Simulation summary

Calculations on the (0001) face of D019 WIr3 (P6_3/mmc) (slab thickness = 11.0 Å) with r²SCAN yield a work function φ of 5.4 eV.

Calculations on a neutral Ga vacancy (next to 1 Ga, 2 Se and 1 Te) in a sheet of Ga6TeSe5 (36-atom cell) with GGA-PBEsol yield a thickness excluding van der Waals radii of 5.184 Å, an average outward displacement of the defect's nearest neighbors of -0.268 Å and a max. displacement of host atoms of 1.417 Å.

Calculations on the (010) face of orthorhombic IrPtGeSi (Pmc2_1) (slab thickness = 12.2 Å) with GGA-PBEsol yield a work function φ of 4.9 eV.

With r²SCAN, we obtain for tetragonal Co4HfZrSi4 (P4/mmm) a formation energy of -0.7 eV atom⁻¹.

Calculations on orthorhombic BaF2 with HSE03 yield a computed smallest valence-to-conduction band gap at the same k-point of 8.699 eV. When BaF2 (fluorite, Fm-3m) is measured, the smallest direct gap is 11.0 eV (single crystal, Γ15-Γ1 interband transition, above exciton peak, reflection spectra).

With PET-OMat-S (machine-learned potential), we obtain for cubic ordered Cd0.25Hg0.75Te (Pm-3m) a Voigt–Reuss–Hill shear modulus of 18.75 GPa, a polycrystalline Young's modulus (Hill) of 49.84 GPa, a highest Γ-point phonon frequency of the simulation cell of 112.7 cm^-1, a Poisson's ratio (Hill) of 0.329, a longitudinal sound velocity vl (polycrystalline) of 2.898 km/s and a transverse acoustic velocity vT in polycrystalline form of 1.463 km/s.

Calculations on spinel CdAl2S4 (Fd-3m) with GGA-PBE yield a longitudinal sound velocity vl (polycrystalline) of 5.959 km/s, a transverse acoustic velocity vT in polycrystalline form of 3.103 km/s and a ΘD (elastic) of 381.5 K.

Calculations on hexagonal WCr2P3 (P-6m2) with GGA-PBEsol yield a formation energy of -0.6 eV atom⁻¹.

With GGA-PBEsol, we obtain for the neutral O_i defect in trigonal MoP (P3m1) (+1.2% biaxial strain in the (0001) plane, 36-atom supercell) a max. displacement of host atoms of 0.129 Å.

Calculations on the (11-20) face of hexagonal TiCu (P-6m2) (slab thickness = 6.6 Å) with LDA yield a density of electronic states g(E) within roughly 0.2 eV on either side of the Fermi level of 1.216 states/eV per atom.

Calculations on the neutral B_i defect in monoclinic CsBaSb4 (Pm) (36 atoms per supercell, pure elements as reference) with GGA-PBE yield a defect formation enthalpy ΔHf of 2.1 eV.

With LDA, we obtain for a sheet of hexagonal PbBr2 (P6_3mc) (1L) a cleavage energy Ecl of 0.1 J m⁻².

Calculations on a sheet of La2N2IBr with r2SCAN+D4 (remark: doubtful) yield a VBM depth below vacuum of 5.3 eV.

Calculations on Sr2TiNbO6 (I4/m) with GGA-PBE yield a density of electronic states g(E) within roughly 0.4 eV on either side of the Fermi level of 0.210 states/eV per atom.

Calculations on monoclinic HfZrNb4C2N4 (C2/m) with GGA-PBEsol yield a density of electronic states g(E) within roughly 0.4 eV on either side of the Fermi level of 0.401 states/eV per atom and a ΔH_mix relative to ZrNb2CN2 (Immm) and HfNb2CN2 (Immm) of 0.068 meV per atom.

Calculations on δ′-Ti2N (I41/amd) with GGA-PBEsol yield an a of 4.108 Å and a unit-cell parameter c of 8.771 Å. In the lab, it shows a = 4.198, c = 8.591 Å (delta', ThSi2 type, 298 K, composition about 38 at.% N).